First-principles data

When Mg at the Σ3 (111)[1-10] symmetric tilt grain boundary (coherent twin) in fcc Ir (substituting for Ir, 3.12 solute atoms per nm²) is calculated with r²SCAN + Landauer transport (remark: this method missed its lab check on pure metals' clean boundaries; may not be converged), the segregation-induced change in GB specific resistance is 0.287 fΩ m², the specific resistance is 0.385 fΩ m², the electron reflection coefficient R (mean) is 42.1 % and the Landauer G/A is 1.094 ×10¹⁵ S/m².
We ran r²SCAN + Landauer transport on B at the Σ3 (112)[1-10] symmetric tilt grain boundary in fcc Cu (interstitial, 1.6 solute atoms per nm²) (remark: this method missed its lab check on pure metals' clean boundaries; may not be converged) and found that its segregation-induced change in GB specific resistance is 0.117 fΩ m², its specific resistance is 0.222 fΩ m², its electron reflection coefficient R (mean) is 20.0 % and its Landauer G/A is 0.9014 ×10¹⁵ S/m².
We ran LAK + Landauer transport on Mo at the symmetric Σ5 (310)[001] tilt GB in W (bcc) (sitting substitutionally on W positions, solute excess counted as 3.15 solute atoms per nm²) (remark: the same calculation in r2SCAN missed its lab check on pure metals' clean boundaries; may not be converged) and found that its segregation-induced change in GB specific resistance is -0.050 fΩ m², its specific resistance is 1.23 fΩ m², its electron reflection coefficient R (mean) is 48.5 % and its Landauer G/A is 0.3943 ×10¹⁵ S/m².